DFT results

Ba₃Pd₂As₂ (Immm) by r²SCAN+rVV10 → bulk modulus 46 GPa
BaCuScSe₃ (P2₁/m) by r²SCAN+rVV10 → volume 24.7 Å³/atom
SrMgPdCu (R3m) by DFT-r2SCAN → elastic constant (C11) 96.3 GPa, elastic constant (C12) 41.7 GPa, elastic constant (C13) 22.0 GPa, elastic constant (C33) 64.5 GPa, elastic constant (C44) 17.8 GPa, elastic constant (C14) -1.1 GPa
Rb₂PuHCl₆ (P-1) by r²SCAN+rVV10 → energy of formation -2.01 eV/atom
Sc₄IrCu₃ (R-3m) by DFT-r2SCAN → absorption of a small sphere in water (400 to 700 nm) 23 μm²/μm³, absorption of a small sphere in water (700 to 1350 nm) 9.1 μm²/μm³
Sr₂AlPaO₆ (P2₁/c) by DFT-r2SCAN → hole mass (at 12° from a) 9.4 m_e, hole mass (along b) 9.9 m_e, hole mass (at 12° from the normal to the ab plane) 12 m_e
CaFeIr (Imma) by DFT-r2SCAN → nearest neighbours (Fe–Fe) 2.59 Å, nearest neighbours (Fe–Ir) 2.62 Å, nearest neighbours (Ca–Ir) 3.02 Å
SrFe₅P₃ (Cmcm) by DFT-r2SCAN → energy of formation -0.49 eV/atom
AgScSnS₄ (Imma) by r²SCAN shifted to the HSE06 gap → refractive index at 589 nm (along a) 2.89, refractive index at 589 nm (along b) 2.95, refractive index at 589 nm (along c) 3.01
Ca3Ga5Al6 (Pmmn) by DFT-r2SCAN → resistivity times mean free path along worst axis 75.1 ×10⁻¹⁶ Ω m²
Sc₄GeSiC₂ (P-6m2) by DFT-r2SCAN → nearest neighbours (Sc–C) 2.27 Å, nearest neighbours (Sc–Si) 2.94 Å, nearest neighbours (Sc–Ge) 2.97 Å
MgCoCrS₄ (Imma) by DFT-r2SCAN → hole mass (along b) 2.2 m_e, hole mass (along a) 8.4 m_e, hole mass (along c) 8.8 m_e
KHgP₃O₉ (P2₁2₁2₁) by r²SCAN shifted to the HSE06 gap → onset of direct absorption at 1 per μm 5.38 eV, theoretical onset above band gap 0.40 eV, onset of direct absorption at 10 per μm 6.02 eV, direct absorption at 589 nm 0.00 per μm, efficiency of an ideal solar cell 0.5 μm thick by direct absorption 0.0 %
C₉H₉Br₃N₂O₃ (P-1) by DFT-HSE06 → theoretical band gap 4.27 eV
Cd₂ZrF₈·6H₂O (C2/c) by r²SCAN+rVV10 → elastic constant (C11) 85.2 GPa, elastic constant (C12) 37.7 GPa, elastic constant (C13) 40.0 GPa, elastic constant (C22) 70.5 GPa, elastic constant (C23) 35.8 GPa, elastic constant (C33) 74.1 GPa
Ba₆Mg₁₅In₈ (Fm-3m) by DFT-r2SCAN → volume 30.8 Å³/atom